PBEsol ΔSCF on r2SCAN+rVV10 geometries predicts that an S atom (in SH; bonded to H, and to Ti of the surface; accepting an H bond from O) of the adsorbed product of the step H2S → SH* + H* (H2S dissociates at a bond to H) on bare rutile TiO2(110) (coverage 0.87 per nm²) (remark: its lab check passed, but had no case like this; the product may have lower forms) has a S 2p3/2 core ionization energy (relative to the vacuum level of the surface with no adsorbate, calibrated using one experimental peak) of 167.46 eV. RPBE ΔSCF on r2SCAN+rVV10 geometries predicts that an S atom (bonded to C, and to Ti of the surface) of intact adsorbed COS on bare, unpassivated (100) TiN (coverage 0.86 per nm²) (remark: its lab check passed, but had no case like this) has a S 2p3/2 BE (vs. EF, one-point calibration to experiment) of 161.85 eV.